Calculated properties

At the GGA-PBEsol level, MgCd3Ti4N8 in P1 shows a cell volume per atom of 13.4 Å³ per atom.

According to HSE06, the uranium borocarbide(100) surface in Cmcm, orthorhombic (t_film = 7.2 Å) has a work function of 3.32 eV.

At the HSE12 level, the (11-20) surface of VTa2NbC4 in R-3m (7.7 Å film) (remark: doubtful: it includes the strain energy of another functional's geometry) shows an E_surf of 3.48 J/m².

At the PET-OMAD-S (machine-learned potential) level, Ta₂W₃ in P4/mmm, tetragonal shows an elastic stiffness coefficient c44 of 75.97 GPa, a polycrystalline Poisson's ratio ν (Hill average) of 0.360, a polycrystalline P-wave velocity of 4.311 km s⁻¹, a speed of sound (shear waves, polycrystal) of 2.015 km s⁻¹ and a Debye temperature (elastic) of 266.1 K. Measurements on Ta0.40W0.60 (alloy, A2 (bcc), Im-3m) find a Debye temperature of 317 K (calorimetric, low-temperature limit).

At the HSE06 level, the MgHf₂Pt₄Zn(10-10) surface in R-3m, rhombohedral (t_film = 3.9 Å) shows a work function of 4.05 eV.

At the GGA-PBEsol level, Pb on the Ga site (Pb_{Ga}) in a sheet of InGaSSe (substitution level 1/9) shows a calculated widest DOS gap near the Fermi level E_F of 0.662 eV and a calculated electronic gap between occupied and empty levels of 0.000 eV.

At the GGA-PBEsol level, a slab cut parallel to the (010) plane of NiV₂Se₄ (thickness ≈ 8 Å) shows a calculated band gap of 0.00 eV.

At the r²SCAN level, Ta on the Sc site (Ta_{Sc}) (site 2 of 3) in LaSc₃Zn₄ in P4/mmm, tetragonal (substitution level 1/12) shows a near-Fermi-level density of states (DOS, window half-width ≈ 0.4 eV) of 0.815 states/eV per atom.